LDA on r²SCAN+rVV10 geometries predicts that a substrate-free HfO2 film with a thickness of 8 cation layers, cut parallel to the (001) plane of the polar Pca21 crystal (polar axis c, bare, faces named by its polarization as cut) (remark: not checked against measurements) has an energy of the crystal that it was cut from relative to the bulk monoclinic (P21/c) phase of 48.6 meV per cation. PBEsol on r²SCAN+rVV10 geometries predicts that a substrate-free ZrO2 film with a thickness of 5 cation layers, cut parallel to the (111) plane of the polar Pca21 crystal (polar axis c, bare) (remark: not checked against measurements) has an energy of the crystal that it was cut from relative to the bulk monoclinic (P21/c) phase of 52.3 meV per cation and a vacuum level at the polarization's positive face minus that at its negative face of -1.31 eV. PBEsol on r²SCAN+rVV10 geometries predicts that a substrate-free Hf0.5Zr0.5O2 film with a thickness of 2 cation layers, cut parallel to the (001) plane of the polar Pca21 crystal (polar axis c, Hf and Zr in alternate planes, in-plane lattice relaxed, with areas as cut, bare, faces named by its polarization as cut) (remark: not checked against measurements) has an energy of the crystal that it was cut from relative to the bulk monoclinic (P21/c) phase of 55.8 meV per cation.